Calculated properties

Calculations on a Si dangling bond (backed by three C) near the interface of SiO2 on 4H-SiC(1-100) (0.2 Å into the 4H-SiC from interface 1, total charge 0, reaction: Si• + HF → Si-F + H) with r2SCAN meta-GGA (remark: one path at one site in one model; the released atom ends up bonded, not free; a higher saddle may be missing; not checked against measurements) yield an energy of the transition state with respect to the neutral dangling bond plus free HF of 0.44 eV.
Calculations on a dangling bond of N3≡Ga• type near the Si<sub>3</sub>N<sub>4</sub> interface with both polar faces of GaN (0.6 Å into the GaN from interface 1, the Ga face, (0001), of GaN against Si3N4, total charge 0, reaction: Ga• + HF → Ga-F + H) with r2SCAN meta-GGA (remark: one path at one site in one model; the released atom ends up bonded, not free; an end point may not be fully relaxed; more than one step, with one saddle converged; not checked against measurements) yield an energy of the transition state with respect to the neutral dangling bond plus free HF of 0.63 eV.
Calculations on a threefold-coordinated Ga atom with one dangling bond and three N neighbours, near the interface between SiO<sub>2</sub> and GaN(1-100) (0.7 Å into the GaN from interface 2, total charge 0, reaction: Ga• + HF → Ga-F + H) with r2SCAN+rVV10 (remark: one path at one site in one model; an end point may not be fully relaxed; more than one step, with one saddle converged; not checked against measurements) yield an energy of the transition state with respect to the neutral dangling bond plus free HF of 1.10 eV.